First-principles data

Formula	Space group	System	Theory	Remark	Result
SrSnS2	R-3m, rhombohedral	-	HSE	-	calculated band gap Eg 1.8 eV
C2H18CdN2O12S2	P-1, triclinic	at 1 GPa	LDA	doubtful	directionally averaged hole effective mass (harmonic mean) 4.292 m₀
MnCoAl2	P4/mmm, tetragonal	-	PBEsol+SOC	-	net spin moment 0.4 μB/atom
V2CoIrSi2	P-4m2, tetragonal	uniaxially strained by +2% along [110]	HSE	-	avg. transverse strain εT -0.626 %
BaCa2Sn	Cmcm, orthorhombic	-	SCAN	-	density of states within about 0.2 eV of the Fermi energy 0.374 states/eV per atom
TiOF2	Cmmm, orthorhombic	cell parameters taken from NbOF2	r²SCAN	-	bulk modulus 76 GPa
MgMo5S8	F-43m, cubic	-	r2SCAN+SOC	-	calculated band gap Eg 0.3 eV
CoRu7	Fm-3m, cubic	-	GGA-PBEsol	-	Voigt-Reuss-Hill Poisson ratio ν_VRH 0.242; longitudinal sound speed in the polycrystalline material 7.064 km/s; polycrystalline transverse sound velocity 4.121 km/s; ΘD (elastic) 578.7 K